Q: What does HISS give for monoclinic CoPdNi(100) surface (space group C2/m) (10.6 Å thick layer)?
A: The calculated energy gap is 0.00 eV.

Q: What does HSEsol give for tetragonal V$_2$Pt$_3$(110) surface (space group I4/mmm) (5.7 Å thick layer)?
A: The calculated energy gap is 0.00 eV.

Task: estimate the HISS result for monoclinic FeMoCo$_{16}$ (space group C2/m).
Answer: calculated energy gap 0.00 eV

Task: estimate the r2SCAN meta-GGA result for the (101) surface of Rb2PdBr4Cl2 (space group I4/mmm) (17.6 Å film).
Answer: calculated energy gap 0.78 eV

Task: estimate the HSE12s result for orthorhombic KRbCo$_4$Se$_4$ (space group Cmmm).
Answer: calculated energy gap 0.00 eV

Task: estimate the r2SCAN meta-GGA result for tetragonal Cu$_4$ZrS$_4$(001) surface (space group I$\bar{4}$2m) (5.3 Å thick layer).
Answer: calculated energy gap 1.51 eV

Task: estimate the M06-HF result for orthorhombic Bi$_2$SiO$_5$ (space group Cmc2$_1$).
Answer: calculated energy gap 10.26 eV

Task: estimate the HSE06 hybrid DFT result for tetragonal Zr$_5$Ga$_3$(101) surface (space group I4/mcm) (7.2 Å thick layer).
Answer: calculated energy gap 0.00 eV
In the lab, bulk Zr5Ga3 (phase not stated) shows a band gap of 0 eV (a metal, no gap).

Q: What does DSH give for orthorhombic NaAu$_3$Co$_4$O$_8$ (space group Imm2)?
A: The calculated energy gap is 1.66 eV.

Q: What does DFT-LDA give for tetragonal NbW(001) surface (space group P4/nmm) (19.4 Å thick layer)?
A: The calculated energy gap is 0.00 eV.

Task: estimate the HISS result for monoclinic Y$_2$Hf$_2$N$_3$(010) surface (space group C2/m) (5.0 Å thick layer).
Answer: calculated energy gap 0.00 eV

Q: What does DFT (PBEsol) give for tetragonal Co$_2$Cu$_2$Al(001) surface (space group I4/mmm) (14.2 Å thick layer)?
A: The calculated energy gap is 0.00 eV.